## Zr2CoAl8 (space group P4/mmm)
DFT-r2SCAN results
E_f: -0.50 eV/atom

## Sr7Ru4O19 (space group C2/m, no. 12)
DFT-r2SCAN results
density of electronic states at ε_F: 0.41 per eV per atom

## Ti3Ni4Zn2 (space group P-3m1, no. 164)
DFT-r2SCAN results
elastic modulus c11: 276 GPa
elastic modulus c12: 123 GPa
elastic modulus c13: 94.9 GPa
elastic modulus c33: 299 GPa
elastic modulus c44: 35.1 GPa
elastic modulus c14: -32.0 GPa

## CdCl2-type CdBr2 (space group R-3m)
GW (G0W0 from r2SCAN) results
calculated E_g: 4.85 eV
measured: band gap = 4.5 eV

## Nb2Rh3Pd3 (space group Pmmm, no. 47)
DFT-r2SCAN results
PDOS(E_F) of niobium 4d orbitals per eV per atom of Nb: 0.23
PDOS(E_F) of rhodium 4d orbitals per eV per atom of Rh: 0.61
PDOS(E_F) of palladium 4d orbitals per eV per atom of Pd: 0.39

## GeSiTe3 (space group P-31m)
r2SCAN+rVV10 results
tellurium electric field gradient (V_zz): 28.4 ×10²¹ V/m²
η of the EFG at Te: 0.34

## Y12Rh6Sn (space group Im-3, no. 204)
DFT-r2SCAN results
cell volume per atom: 25.5 A^3/atom

## CaAl2Se2S2 (space group Cccm, no. 66)
DFT-r2SCAN results
cell volume per atom: 23.7 A^3/atom

## BaMgH4 (space group Cmcm, no. 63)
GW (G0W0 from r2SCAN) results
calculated direct band gap: 4.68 eV
spectral weight of the quasiparticle peak at the VBM: 0.78
Z_CBM: 0.82
calculated band gap with SOC: 4.35 eV
calculated lowest direct bandgap including spin-orbit interaction: 4.69 eV

## Sr6BiP2I3 (space group C2/m, no. 12)
r2SCAN+rVV10 results
occupation n_5p per I atom: 5.7
VBM-referenced center of mass of the occupied I 5p partial DOS: -4.42 eV

## C30H36B2O4 (space group P-1, no. 2)
r2SCAN+rVV10 results
E_f: -0.24 eV/atom

## Cs5SbS4Br2 (space group Amm2)
r2SCAN+rVV10 results
energy separation ΔE to the next valence band: 0.00 eV

## Ti2Pd8Zn (space group C2/m, no. 12)
DFT-r2SCAN results
small-sphere absorption in water over the 400–700 nm range: 10 μm²/μm³
small-sphere absorption in water over the 700–1350 nm range: 4.0 μm²/μm³

## Rh2PdSn (space group P4/mmm)
DFT-r2SCAN results
cell volume per atom: 15.4 A^3/atom

## PuMoB4 (space group Pbam)
DFT-r2SCAN results
occupation n_6d per Pu atom: 2.4
Pu 6d-band center vs. E_F (occupied states): -4.29 eV
occupation n_5f per Pu atom: 5.2
Pu 5f-band center vs. E_F (occupied states): -1.25 eV
occupation n_4d per Mo atom: 4.9
Mo 4d-band center vs. E_F (occupied states): -3.19 eV

## Sc2MnRh5B2 (space group P4/mbm, no. 127)
DFT-r2SCAN results
net spin moment: 0.42 Bohr magnetons per atom